Calculated properties

[r²SCAN with HSE06 band edges] Lu/H-terminated diamond (111) Schottky junction (remark: this method failed its lab check): electron barrier = 4.06 eV, hole barrier = 1.24 eV
[r²SCAN+rVV10 with HSE06 band edges] SnSe2 monolayer/Cu (110) (remark: the sheet didn't stay whole; this method failed a lab check: a barrier's change between two contacts, against spectra): electron barrier = 0.267 eV, hole barrier = 1.168 eV
[r²SCAN+rVV10] L12 VRh3 (111) on top of hexagonal WS2 (0001) (remark: this method failed a lab check: work of separation): work of separation = 1.56 J/m²
[r²SCAN+rVV10 with HSE06 band edges] tetragonal AcOBr (001) with a B27-TiB (001) overlayer (remark: this method failed a lab check: a barrier's change between two metals on one substrate): electron barrier = 0.95 eV, hole barrier = 4.24 eV
[r²SCAN+rVV10 with HSE06 band edges] Fddd TiGe2(010) on F-43m InAs(111)A (remark: this method failed a lab check: a barrier's change between two metals on one substrate): electron barrier = -0.22 eV, hole barrier = 0.51 eV
[r²SCAN+rVV10] orthorhombic BaPd (010) on top of pyroxene-type BiGaO3 (100): shortest distance across = 2.49 Å, interface dipole = -1.57 eV
[r²SCAN+rVV10 with HSE06 band edges] cubic AgCl (100) on trigonal CaCd2Sb2 (0001): valence offset (film less substrate) = -1.53 eV, conduction offset (film less substrate) = 0.25 eV
[HSE06 + spin-orbit coupling] ZnS0.125Te0.875/GaSb heterojunction grown on GaSb(110) (remark: this method failed a lab check: barrier for electrons): electron barrier from the first layer into the second = -0.312 eV
[r²SCAN+rVV10] cubic RuAl (110) on top of C15 YNi2 (110): work of separation = 3.96 J/m², shortest distance across = 2.27 Å, contact potential = 0.80 eV
[r²SCAN+rVV10] Zr(0001) on VB(111) (CrB structure): work of separation = 4.49 J/m², work of adhesion (at most twice the metal's surface energy) = 3.90 J/m², contact angle = 0 degrees, spacing = 1.87 Å
[r²SCAN+rVV10] Sn(100) on HfO2(210) (polar orthorhombic hafnia structure) (remark: this method failed a lab check: a work of adhesion's change between two substrates): work of separation = 0.75 J/m², work of adhesion (at most twice the metal's surface energy) = 0.75 J/m², contact angle = 75 degrees
[r²SCAN+rVV10] cubic TmAu (110) on top of cubic Lu2O3 (110) (remark: this method failed a lab check: work of separation): work of separation = 2.32 J/m²
[r²SCAN with hybrid band edges] amorphous Al1O1.29N0.14 on 3C-SiC (remark: a learned potential made the glass; this method failed its lab check): electron barrier = 2.34 eV, hole barrier = 1.918 eV
[r²SCAN+rVV10] α-Ga (100) on top of cubic SrSe (100): shortest distance across = 2.68 Å, interface dipole = 1.18 eV
[r²SCAN+rVV10] cubic ZrIr3 (110) on top of cubic YMg (110): work of separation = 4.81 J/m², shortest distance across = 2.65 Å, contact potential = 1.04 eV
[a dielectric-dependent hybrid + spin-orbit coupling] SrHf0.5Ti0.5O3/AgNbO3 heterojunction grown on KTa0.75Nb0.25O3(001): hole barrier from the first layer into the second = -1.038 eV, calculated first layer's gap = 4.734 eV, calculated second layer's gap = 2.241 eV
[r²SCAN+rVV10] orthorhombic Cr3C2 (001) on top of cubic PbTiO3 (100) (remark: this method failed a lab check: work of separation): work of separation = 3.17 J/m²
[r²SCAN+rVV10] hexagonal Sm (0001) on top of tetragonal MoO2 (100): work of separation = 3.41 J/m², shortest distance across = 2.18 Å, contact potential = -2.89 eV
[r²SCAN+rVV10 with HSE06 band edges] In2Se3-tet/GeI2 bilayer: electron barrier from the lower sheet into the upper = -0.392 eV
[r²SCAN+rVV10] Pd (111)/β-NaFeO2-type MgSiN2 (100) stack: spacing = 2.06 Å
[r²SCAN with hybrid band edges] amorphous Zn0.6Ho0.4O1.2 on GaN (remark: a learned potential made the glass; 4f levels left out): hole barrier = 0.84 eV
[r²SCAN with HSE06 band edges] Os3Ir on amorphous HfO2 (remark: a learned potential made the glass; doubtful): hole barrier = 3.421 eV
[r²SCAN+rVV10] cubic AlAs (110) on cubic Si (110), lattice match 3 (remark: this method missed its lab check): valence offset (film less substrate) = -0.51 eV, conduction offset (film less substrate) = 0.42 eV
[r²SCAN+rVV10] monoclinic V2O5 (001) on top of hexagonal CdS (10-10): work of separation = 0.25 J/m², shortest distance across = 2.33 Å, interface dipole = 0.90 eV
[r²SCAN+rVV10 with HSE06 band edges] In2Se3-oct on PtO2: electron barrier from the lower sheet into the upper = -0.718 eV
[HSE06] cubic GaSb (100) on zinc-blende ZnTe (100), lattice match 2 (remark: this method missed its lab check): conduction offset (film less substrate) = -0.88 eV [lab value: the interface of GaSb with ZnTe: conduction band offset 1.25 eV (in size, crystalline ZnTe on GaSb(110), photoemission)]
[r²SCAN+rVV10] Pnma LaLuO3(001) on Fm-3m Ni(110) (remark: this method missed its lab check): static permittivity of the film along the normal = 29.4
[r²SCAN+rVV10 with HSE06 band edges] Im-3m Mo(110) on Ama2 Sr2GeSe4(100) (remark: this method failed a lab check: a barrier's change between two metals on one substrate): electron barrier = 0.70 eV, hole barrier = 1.94 eV
[r²SCAN+rVV10] WC-type MoP (0001) on top of trigonal Ge2Sb2Te5 (0001): shortest distance across = 2.63 Å, interface dipole = -0.17 eV
[r²SCAN+rVV10] I4/mmm MoSi2(101) on P42/mnm TaO2(100): work of separation = 1.47 J/m², shortest distance across = 1.69 Å, contact potential = 0.66 eV
[r²SCAN+rVV10] monoclinic Cu2SiSe3 (010) on top of α-BaCu2S2 (100): work of separation = 0.86 J/m², shortest distance across = 2.12 Å, interface dipole = 1.53 eV
[r²SCAN+rVV10] cubic BaNbO3 (110) on top of tetragonal CuGaSe2 (110) (remark: this method failed a lab check: work of separation): work of separation = 1.09 J/m²